TiAl3-type Pd3In [I4/mmm], +1.5% uniaxial strain along [110]
functional: optB88-vdW
volume per atom: 16 Å³/atom

W8TaZr [No. 2]
functional: EAM (force field)
volume per atom: 16 Å³/atom

NbBiO4 [No. 15]
functional: r2SCAN+D3(BJ)-ATM
calculated energy band gap: 2.9 eV
experiment: NbBiO4 (phase not stated): band gap = 2.6 eV

Al2PdV [No. 123]
functional: r²SCAN
volume per atom: 14 Å³/atom